First-principles data

Compound, Space group, System, Functional, Remark, Result
Pb2AlZr5, I4/mcm, "(101) facet, 9.9 Å thick", MACE-MPA-0 (machine-learned potential), -, γ_surf 1.37 J m-2
MoV6, C2/m, -, GGA-PBEsol, without LO-TO splitting, highest phonon wavenumber at q = 0 (without LO–TO splitting) 270 cm-1
SrCaGe, P4/nmm, -, HSE, -, computed minimum vertical band gap 1.137 eV
MnTiSr2Se6, P-3m1, -, TM, -, computed VBM–CBM gap 0.00 eV
In5P2AsSb2, Imm2, "(100) facet, 4.4 Å thick", HISS, -, computed VBM–CBM gap 2.23 eV
half-Heusler SnPtMg, -, "neutral tin vacancy, 24-atom simulation cell", LAK, doubtful, electronic density of states near the Fermi level (within about 0.4 eV) 0.453 states/eV per atom
K2SCl6, Fm-3m, "neutral chlorine on the sulfur site, 36-atom simulation cell", GGA-PBEsol, "doubtful: the moment doesn't fit the electron count, so bands are partly filled on this k-mesh", net magnetic moment of the simulation cell (spin only) 0.748 μB; maximum local spin moment 0.212 μB
MgMnTeO6, P312, "neutral Te interstitial, 27-atom cell", LDA, not the ground state, computed E_LUMO − E_HOMO 0.000 eV
Sr2AuIn6, P-3m1, "Ag substituting for In, 1 in 36", HSE12s, -, electronic density of states near the Fermi level (within about 0.4 eV) 0.458 states/eV per atom
MgCaC3, Pmn21, -, HSE, -, mean bond length at the Ca site for 5-fold coordination 2.498 Å
SnGa2Co2, P-3m1, "(0001) facet, 4.9 Å thick", mBEEF, -, electronic density of states near the Fermi level (within about 0.2 eV) 0.597 states/eV per atom
PdRu3Zr2Si3, Amm2, "(010) facet, 5.4 Å thick", HSE12s, -, electronic density of states near the Fermi level (within about 0.2 eV) 0.644 states/eV per atom
Al4GaP2As3, I-4m2, "(100) facet, 7.9 Å thick", GAM, -, EA 3.85 eV
Y3NiIn2Ga3, P-62m, "(10-10) surface, 6.1 Å film", HSE, -, computed VBM–CBM gap 0.00 eV
Mg4Ag3, R-3, "neutral Mg vacancy (next to 7 Ag and 7 Mg), 28-atom cell, Ag-rich", PET-MAD-S 1.6 (machine-learned potential), -, defect formation enthalpy ΔH_f -0.16 eV
1T-TaS2, P-3m1, "hafnium-for-tantalum substitution, 1-in-9 replacement", LDA, doubtful: it includes the strain energy of another functional's geometry, energy of substitution -1.28 eV
Cd4SSe2Te, I-42m, "(100) surface, 15.3 Å film", GGA-PBEsol, doubtful: the cell's symmetry or starting geometry may have kept it from a lower structure, E_vac − E_VBM 4.85 eV
Al8Au, I4/mmm, "(001) facet, 6.0 Å thick", HSE, doubtful: it includes the strain energy of another functional's geometry, γ_surf 0.97 J m-2
GaMn2W, P4/mmm, "(110) facet, 8.4 Å thick", GGA-PBEsol, -, γ_surf 2.38 J m-2
In5P3As2, C2/m, "Ge substituting for P (site 2 of 2), 1 in 9", r²SCAN, -, energy of substitution 0.86 eV
PbNiTh, F-43m, "(110) facet, 9.3 Å thick", GGA-PBEsol, -, γ_surf 1.40 J m-2
Ni2CoSi6, C2/m, -, GGA-PBEsol, doubtful: it relaxed to a cell whose proportions differ from the given one's by over 8%, E_f -0.53 eV per atom
Be2MgP2, P-3m1, "(11-20) facet, 5.4 Å thick", BLYP, -, computed VBM–CBM gap 0.56 eV
Zn2CdSe3, P31m, "(10-10) facet, 6.1 Å thick", GGA-PBEsol, -, E_vac − E_VBM 5.77 eV